First-principles data

the gas-phase reaction RuCp2 + Si(OH)(OSiH3)3 → RuCp(OH) + Si(OSiH3)3(cyclo[CHCHCHCHCH]) (second reactant: a molecular model of a lone silanol; surface modeled: silica) was studied in transition-state theory with Eckart tunneling on ωB97M-V//ωB97X-D3(BJ) (remark: not checked against measurements; another of the model's groups binds in the highest saddle, which may lie too low), where its log10 of the reaction probability per collision (100 °C, high-pressure limit) equals -48.0, its log10 of the reaction probability per collision (200 °C, high-pressure limit) equals -37.8, its log10 of the reaction probability per collision (300 °C, high-pressure limit) equals -32.2 and its log10 of the reaction probability per collision (400 °C, high-pressure limit) equals -28.4. Within DD-PBE0 on HSE06 geometries, Mg on In's site next to Mo on In's site in bixbyite In2O3 (Ia-3) (charge +1, spin 1/2, on the In site with 6 O at a mean 2.18 Å and the In site with 6 O at a mean 2.19 Å, about C1 symmetry, nucleus: In with 6 O at 2.10 to 2.39 Å, 3.39 Å from the atom with the most spin) is found to have a quadrupole coupling eQVzz/h of ¹¹⁵In of -102 MHz and a net spin on the atom (in its Voronoi cell) of 0.002 electrons. Within r²SCAN on HSE06 geometries, an In-on-Hf substitution next to a Ta-on-Hf substitution in monoclinic HfO₂ (charge -1, spin 1/2, about C1 symmetry, nucleus: O with 1 Hf at 2.01 Å, 1 Ta at 2.01 Å and 1 In at 2.24 Å, 2.01 Å from the atom with the most spin) (remark: the sign means little, as η is near 1) is found to have a quadrupole coupling eQVzz/h of ¹⁷O of 1.24 MHz. a Si_3≡C• defect near the interface of SiO₂ on the polar faces of 4H-SiC (0.8 Å into the 4H-SiC from interface 2, the C face, (000-1), of 4H-SiC against SiO2, total charge 0, reaction: C-H + HF → C-F + H2) was studied in r2SCAN meta-GGA (remark: one path at one site in one model; an end point may not be fully relaxed; not checked against measurements), where its energy of the transition state relative to the neutral passivated site alone and HF in the gas equals 4.78 eV, its energy of the final state relative to the neutral passivated site alone and HF in the gas equals 1.92 eV and its reaction energy from separated reactants to separated products equals 1.86 eV. a bilayer of α-In2Se3-type Al2Se3 (fourfold side down) in AbBcA CaAbC stacking (sites lettered from the bottom, anions in capitals) was studied in r²SCAN+rVV10 (remark: not checked against measurements; rough, as the gap is nearly or fully closed), where its computed band gap equals 0.13 eV. Within transition-state theory with Eckart tunneling on PW6B95-D3(BJ)//ωB97X-D3(BJ), the formation of Rh(SiHCl₂)(CO)₄ from RhH(CO)₄ and SiCl₂ via gas-phase insertion (remark: the same calculation in ωB97M-V missed its lab check on rates; may be far slower at low pressure) is found to have a log10 of the rate constant in cm³ molecule⁻¹ s⁻¹ (100 °C, high-pressure limit) of -22.0, a log10 of the rate constant in cm³ molecule⁻¹ s⁻¹ (200 °C, high-pressure limit) of -20.5, a log10 of the rate constant in cm³ molecule⁻¹ s⁻¹ (300 °C, high-pressure limit) of -19.5 and a log10 of the rate constant in cm³ molecule⁻¹ s⁻¹ (400 °C, high-pressure limit) of -18.8. Within GGA-PBEsol, (113) twin-boundary diffusion of interstitial C in C54 TiSi₂ (in the a<b<c setting) (remark: not checked against measurements) is found to have a migration barrier (along [1-10]) of 1.69 eV, a migration barrier (in the plane, perpendicular to [1-10]) of 1.88 eV, a migration barrier in the easiest direction minus the bulk's of 0.75 eV and a migration barrier in the easiest direction minus the bulk's, plus the segregation energy of -1.08 eV. Mg-Sn codoped zincblende AlN with 16.7% and 16.7% of the cations replaced, respectively (stress-free, Al₃₂Mg₈Sn₈N₄₈ SQS supercell, one configuration) was studied in r2SCAN meta-GGA (remark: not checked against measurements), where its energy relative to the wurtzite phase equals 17.0 meV per formula unit. Within GGA-PBEsol, perovskite-structured KTaO₃ ((110) film at +2% biaxial strain, space group Cmm2, pseudocubic axes a ≤ b) (remark: not checked against measurements) is found to have a mean polar displacement of Ta along a of 0.000 Å, a mean polar displacement of Ta along b of 0.000 Å and a mean polar displacement of Ta along c of 0.109 Å. Within HISS, interstitial H near the interface of HfSiO4 on Si(001) (3.7 Å into the Si from interface 1, the upper (001) face of Si against HfSiO4, bonded to 2 Si at charge +1, bonded to 1 Si at charge -1, Fermi level at the VBM of Si, against H2 molecules) (remark: one site in one model; its depth differs with its charge; not checked against measurements) is found to have a formation energy (charge +1) of 0.61 eV and a formation energy (charge -1) of 1.79 eV. the reaction CF2C(O)CHC(CF)O* → CC(O)CHC(CF2)O* + F* on Al/Cu-terminated θ-CuAl2(101) was studied in rev-vdW-DF2 (remark: not checked against measurements), where its reaction energy (each species adsorbed separately) equals -2.23 eV. the reaction Ir(cod)(Cp)* → Ir(cod)* + (Cp)* on Ir(211) precovered with 7.7 NH per nm² (1.82 nm² cell, cod: 1,5-cyclooctadiene) was studied in harmonic transition-state theory on optB88-vdW//rev-vdW-DF2 (remark: the same calculation in rev-vdW-DF2 missed its lab check on clean surfaces' barriers; an adsorbate's ring lies on the surface, and has nearly left its metal; a lower path may have been missed; DFT didn't follow the whole path; may be too fast, as any rise to the separated fragments isn't counted), where its log10 of the forward rate constant in s⁻¹ (200 °C) equals -3.5, its log10 of the forward rate constant in s⁻¹ (300 °C) equals -0.4 and its log10 of the forward rate constant in s⁻¹ (400 °C) equals 1.7. An O atom (in a molecule with no bond to the surface; bonded to C; accepting an H bond from O) of intact adsorbed CF3COOH on α-cristobalite SiO₂(101) surface with 2.4 OSi(CH3)3 and 2.4 OH groups per nm² (areal coverage of 0.61 per square nanometer) was studied in PBEsol ΔSCF on r²SCAN+rVV10 geometries (remark: its lab check passed, but had no case like this; one of several forms of this termination; at best metastable, as a reacted form is lower), where its core-level O 1s binding energy (from the vacuum level of the adsorbate-free surface, calibrated to one measured line) equals 537.94 eV and its core-level O 1s binding-energy shift (relative to the substrate's own line) equals 0.72 eV. Within ωB97M-V//r²SCAN+rVV10, fluorinated α-Al₂O₃(0001) (5.1 nm⁻² terminal F, 5.1 nm⁻² bridging F) with adsorbed ZrCl₄ (0.73 intact molecules per nm²) (remark: not checked against measurements) is found to have an adsorption energy (negative if bound) of -1.16 eV. A Ga-on-Mg substitution in cubic MgO (Fm3̄m) (total magnetic moment 0 μB for q = +1 and 1 μB for q = 0) was studied in HISS (remark: one charge is never the lowest (negative U); from an extrapolated curve; such values missed their lab check), where its relaxation energy (charge 0, from the geometry of charge +1) equals 1.86 eV and its Huang Rhys factor (charge 0, from the geometry of charge +1) equals 26. Within optB88-vdW//rev-vdW-DF2, SiH₂(a) → SiH(a) + H(a) on the Pt(111) facet (remark: not checked against measurements) is found to have a reaction energy (each species adsorbed separately) of -0.76 eV.